According to GGA-PBE, the (010) surface of LiAg2Br3 (space group Cmmm) (8.4 Å film) has a VBM depth below vacuum of 4.93 eV.

According to GGA-PBEsol, silicon-site boron (B(Si)) (site 2 of 2) in Hf1 O8 Si2 Zr1 (space group I4̄m2, no. 119) (substituted fraction x = 1/8) (remark: doubtful) has an energy of substitution of 3.81 eV.

According to DFT-LDA, Ge1 S1 Sb2 Te3 (space group R3m, no. 160) (remark: without LO-TO splitting) has a highest Γ-point phonon frequency of 218 cm⁻¹.

At the DFT-LDA level, a sheet of WSTe (space group P-3m1) (1 layer) shows a theoretical E_gap of 1.30 eV.

At the MACE-MPA-0 (machine-learned potential) level, Hf1 Si2 Ti1(010) surface (space group Pmc2₁, no. 26) (10.2 Å thick film) shows a specific surface energy of 2.24 J/m².

At the GGA-PBE level, sulfur-site phosphorus (P(S)) in Ba1 Na2 S2 (space group P3̄m1, no. 164) (substituted fraction x = 1/12) (remark: doubtful: it includes the strain energy of another functional's geometry) shows an energy of substitution of 3.43 eV.

According to PET-OMat-S (machine-learned potential), Ge1 Si3 (space group P4̄m2, no. 115) has a ΔE_mix vs. Fd3̄m Ge and Fd3̄m Si of 15.22 meV/atom.

At the GGA-PBEsol level, As3 Cl3 Mn2 P2 (space group P31m, no. 157) shows a net magnetization of 0.86 μB per atom.

At the DFT-LDA level, TaMo3S8 (space group Pmm2) shows a density of states within about 0.4 eV of the Fermi energy of 0.230 states/eV per atom.

At the GGA-PBEsol level, a (001)-oriented surface of zirconium titanate (ZrTiO₄) (space group P2/c, no. 13) (10.2 Å thick film) shows an electron affinity (EA) of 3.82 eV.

At the r²SCAN level, N2 V1 Zr1(101̄0) surface (space group R3̄m, no. 166) (3.6 Å thick film) shows a density of states within about 0.2 eV of the Fermi energy of 0.452 states/eV per atom.

According to GGA-PBE, FeB-type titanium monoboride(001) surface (9.1 Å thick film) has a workfunction of 3.66 eV.